DFT results

Formula, Space group, Case, Theory, Remark, Principal ¹³C hyperfine coupling constant of smallest magnitude [MHz], ¹³C hyperfine principal value A2 (intermediate in magnitude) [MHz], A(¹³C) principal value (largest in magnitude) [MHz], Core spin-polarisation contribution to the ¹³C Fermi contact term [MHz]
3C-CSi, "F4̄3m, No. 216", "silicon interstitial, 3C polytype, charge +2, spin 1, about C3v symmetry, nucleus: C with 4 Si at 1.87 to 1.91 Å, 4.74 Å from the atom with the most spin, mean of 6 alike", HSE06, the ground state is unsure; the cell is far too small for this state, 9.09, 9.12, 9.26, 0.47
cubic C, "Fd3̄m, No. 227", "substitutional indium, charge +1, spin 1, about C3v symmetry, nucleus: C with 4 C at 1.52 to 1.54 Å, 3.67 Å from the atom with the most spin, mean of 6 alike", HSE06, -, 1.72, 1.83, 4.68, -0.84